Compound, Symmetry, Theory, Shear modulus [GPa], Young's modulus [GPa]
monoclinic Ti₃GeO₈, #10, r2SCAN, 126, 321
cubic Cr₂Ru, #227, r2SCAN, 128, 331
NaB6, Pm-3m, r2SCAN, 88, 218
orthorhombic Y₆Co₂Hg, #71, r2SCAN, 25, 64